First-principles data

compound, case, functional, remark, result
H_O in a-InGaZnO4 (cooling rate 270 K/ps), "23 sampled electron trap sites, EF at the CBM", HISS, a learned potential made the glass; not checked against measurements, percentage of sites whose stable charge state is +1 78 %; percentage of sites whose stable charge state is -1 22 %
interstitial H in amorphous In-Ga-Zn oxide (In:Ga:Zn = 4:2:3), "22 sampled sites that can trap electrons, Fermi level at the conduction band minimum", HSE06 (relaxed in HSE06), a learned potential made the glass, percentage of sites whose stable charge state is +1 100 %
an O vacancy holding one H in amorphous Ga-Zn oxide (Ga:Zn = 1:2), "21 sampled sites that can trap electrons, Fermi level at the conduction band minimum", hybrid DFT (HSE06), a learned potential made the glass; not checked against measurements, percentage of sites whose stable charge state is +1 100 %
H_i in a-In-Ga-Zn-O (In:Ga:Zn = 3:1:1), "32 sampled electron trap sites, EF at the CBM", DFT (r2SCAN), a learned potential made the glass, percentage of sites whose stable charge state is +1 100 %
H_O (one H on an O site) in amorphous In-Ga-Zn oxide with In:Ga:Zn = 2:3:1, "23 sampled electron trap sites, EF at the CBM", HSE06 (relaxed in HSE06), a learned potential made the glass; not checked against measurements, percentage of sites whose stable charge state is +1 100 %
O vacancy holding one H in amorphous In-Zn oxide (In:Zn = 1:5), "17 sampled electron trap sites, EF at the CBM", HISS, a learned potential made the glass; not checked against measurements, percentage of sites whose stable charge state is +1 94 %; percentage of sites whose stable charge state is -1 6 %
interstitial H in amorphous In-Zn oxide (In:Zn = 1:2), "28 sampled sites that can trap electrons, Fermi level at the conduction band minimum", HISS, a learned potential made the glass, percentage of sites whose stable charge state is +1 100 %
an O vacancy holding one H in amorphous In-Ga-Zn oxide (In:Ga:Zn = 10:1:1), "17 sampled sites that can trap electrons, Fermi level at the conduction band minimum", HSE06 (relaxed in HSE06), a learned potential made the glass; not checked against measurements, percentage of sites whose stable charge state is +1 100 %
hydrogen interstitial (H_i) in amorphous In-Ga oxide with In:Ga = 1:2, "32 sampled electron trap sites, EF at the CBM", hybrid DFT (HSE06), a learned potential made the glass, percentage of sites whose stable charge state is +1 100 %
H_O (one H on an O site) in amorphous In-Ga-Zn oxide with In:Ga:Zn = 2:1:1, "24 sampled electron trap sites, EF at the CBM", DD-PBE0, a learned potential made the glass; not checked against measurements, percentage of sites whose stable charge state is +1 100 %
H_i in a-In-Ga-Zn-O (In:Ga:Zn = 5:1:6), "28 sampled electron trap sites, EF at the CBM", HISS, a learned potential made the glass, percentage of sites whose stable charge state is +1 96 %; percentage of sites whose stable charge state is -1 4 %
H_O (one H on an O site) in amorphous In-Ga-Zn oxide with In:Ga:Zn = 1:3:6, "24 sampled electron trap sites, EF at the CBM", HSE06 (relaxed in HSE06), a learned potential made the glass; not checked against measurements, percentage of sites whose stable charge state is +1 100 %
hydrogen interstitial (H_i) in amorphous In-Zn oxide with In:Zn = 1:3, "28 sampled electron trap sites, EF at the CBM", HISS, a learned potential made the glass, percentage of sites whose stable charge state is +1 100 %
interstitial H in amorphous In-Ga-Zn oxide (In:Ga:Zn = 3:2:1), "32 sampled sites that can trap electrons, Fermi level at the conduction band minimum", hybrid DFT (HSE06), a learned potential made the glass, percentage of sites whose stable charge state is +1 100 %
H_O (one H on an O site) in amorphous In-Ga-Zn oxide with In:Ga:Zn = 2:1:2, "19 sampled electron trap sites, EF at the CBM", HISS, a learned potential made the glass; not checked against measurements, percentage of sites whose stable charge state is +1 100 %
hydrogen interstitial (H_i) in amorphous In-Ga oxide with In:Ga = 1:5, "31 sampled electron trap sites, EF at the CBM", HSE06 (relaxed in HSE06), a learned potential made the glass, percentage of sites whose stable charge state is +1 94 %; percentage of sites whose stable charge state is -1 6 %
H_i in a-In-Ga-Zn-O (In:Ga:Zn = 2:1:3), "28 sampled electron trap sites, EF at the CBM", DD-PBE0, a learned potential made the glass, percentage of sites whose stable charge state is +1 96 %; percentage of sites whose stable charge state is -1 4 %
O vacancy holding one H in amorphous In-Zn oxide (In:Zn = 2:1), "18 sampled electron trap sites, EF at the CBM", HISS, a learned potential made the glass; not checked against measurements, percentage of sites whose stable charge state is +1 100 %
O vacancy holding one H in amorphous Ga-Zn oxide (Ga:Zn = 1:5), "20 sampled electron trap sites, EF at the CBM", HSE06 (relaxed in HSE06), a learned potential made the glass; not checked against measurements, percentage of sites whose stable charge state is +1 100 %
H_i in amorphous Ga2O3, "32 sampled electron trap sites, EF at the CBM", DFT (r2SCAN), a learned potential made the glass, percentage of sites whose stable charge state is +1 94 %; percentage of sites whose stable charge state is -1 6 %
H_i in a-In-Ga-Zn-O (In:Ga:Zn = 1:1:2), "31 sampled electron trap sites, EF at the CBM", HSE06 (relaxed in HSE06), a learned potential made the glass, percentage of sites whose stable charge state is +1 100 %
O vacancy holding one H in amorphous In-Ga oxide (In:Ga = 3:1), "16 sampled electron trap sites, EF at the CBM", DFT (r2SCAN), a learned potential made the glass; not checked against measurements, percentage of sites whose stable charge state is +1 100 %